First-principles data

Pd₂NdAs₂ (I4/mmm) was studied in r2SCAN+rVV10, where its spin polarization P of the electric current (P < 0 for minority spin) equals 0.0 %, its rms electron velocity at the Fermi level equals 6.90 10⁵ m/s, its minimum directional plasma frequency equals 4.12 eV, its ρλ figure of merit equals 17.9 10⁻¹⁶ Ω m², its best-axis ρλ product equals 14.0 10⁻¹⁶ Ω m² and its ρλ figure of merit along the least favorable axis equals 20.8 10⁻¹⁶ Ω m².
Within DFT (r2SCAN), Rh₃LuC (Pm-3m) is found to have a ρ of 11.78 g cm⁻³, an E_compound − E_competing phases of 27 meV per atom, a cohesion energy of 6.24 eV/atom and a density of states at the Fermi energy of 0.08 per eV per atom.
TlAg2InTe4 (I-42m) was studied in r2SCAN+rVV10, where its volume equals 34.0 Å^3/atom.
Within the learned potential PET-MAD, at its own relaxed structure and not DFT's, GaTc₇N₂ (P-6m2) is found to have a volume after relaxation with a machine learning potential of 12.55 Å^3/atom, a formation energy from a machine learning potential at its own optimized geometries of -0.095 eV/atom and a machine-learned force field energy above the hull of competing phases at MLFF-optimised geometries of 126 meV per atom.
Within the Wannier-Mott model (on r2SCAN's masses and permittivity), Na₃H₃O₂ (C2) is found to have a Wannier-Mott exciton binding energy of 1.296 eV and an a_exc (Wannier-Mott) of 2.3 Å.
AuBiO₃ (Pnma) was studied in Slack's formula on r2SCAN's elastic constants, where its phonon thermal conductivity at room temperature (Slack model) equals 1.8 W/m-K.
Na2InReO6 (P21/c) (temperature: 300) was studied in Boltzmann equation in PET-MAD, on a structure that the potential relaxed and DFT didn't, where its mean lattice thermal conductivity κ_L at room temperature (BTE, machine learning potential) equals 3.17 W/m-K, its maximum directional lattice thermal conductivity κ_lat at room temperature (BTE with MLIP force constants) equals 3.53 W/m-K, its lattice thermal conductivity along the least conductive direction at room temperature (BTE, machine-learned potential) equals 2.67 W/m-K, its κ_L anisotropy (max/min) at room temperature from the phonon BTE with an ML potential equals 1.32, its orientation-averaged phonon thermal conductivity at room temperature excluding phonon-isotope scattering (BTE with MLIP force constants) equals 3.17 W/m-K and its mean relative phonon linewidth at room temperature (BTE, machine-learning potential) equals 3.0 %.
K₄ZnO₄ (C2/m) was studied in DFT (r2SCAN), where its magnetization M equals 0.00 Bohr magnetons per atom.